Simulation summary

Within LDA, Au5La in P6/mmm, No. 191 is found to have an average DOS within approximately ±0.4 eV of the Fermi level of 0.534 states/eV per atom.
Ge substituting for Si in Nb2MnSi2 in P4/mbm (1 in 12) was studied in HSE12s (remark: not the ground state), where its average DOS within approximately ±0.4 eV of the Fermi level equals 0.323 states/eV per atom, its spin polarisation near the Fermi level equals 57.56 %, its total magnetization of the cell equals 19.34 μB and its maximum local spin moment equals 4.170 μB.
Within mBEEF, S substituting for B in CaPt3B in P4mm (1 in 8) is found to have an average DOS within approximately ±0.4 eV of the Fermi level of 0.309 states/eV per atom.
Within r²SCAN, TiWAl6 in C2/m is found to have an average DOS within approximately ±0.4 eV of the Fermi level of 0.248 states/eV per atom.
W on the Hf site (WHf) in TaZrHf2Si2 in Fmm2, No. 42 (1 in 12) was studied in HSE06, where its average DOS within approximately ±0.4 eV of the Fermi level equals 0.354 states/eV per atom.
Within r²SCAN, a neutral O interstitial (O_i) in PdPt6V in P4/mmm, No. 123 (32-atom cell) is found to have an average DOS within approximately ±0.4 eV of the Fermi level of 0.990 states/eV per atom.
Ga2In in Fd-3m, No. 227 was studied in vdW-DF3-opt2 (remark: doubtful), where its average DOS within approximately ±0.4 eV of the Fermi level equals 0.469 states/eV per atom.
Mo3TaS6Te2 in Cm, No. 8 was studied in rev-vdW-DF2, where its average DOS within approximately ±0.4 eV of the Fermi level equals 0.290 states/eV per atom.